DFT results

Task: estimate the HSE06 result for the carbon interstitial (C<sub>i</sub>) in cubic GaAs (charge +1, spin 1/2, about C2v symmetry).
Answer: sum of As atomic spin populations 0.15 electrons, sum of C atomic spin populations 0.69 electrons and sum of Ga atomic spin populations 0.16 electrons

Q: What does PBEsol on HSE06 geometries give for a phosphorus-for-silicon substitution neighboring an arsenic-for-silicon substitution (P<sub>Si</sub>–As<sub>Si</sub>) in low quartz (SiO<sub>2</sub>) (charge -1, spin 1/2, about C1 symmetry) (remark: this charge is never the stable one)?
A: The sum of As atomic spin populations is 0.65 electrons, the sum of O atomic spin populations is 0.32 electrons, the sum of P atomic spin populations is 0.01 electrons and the sum of Si atomic spin populations is 0.03 electrons.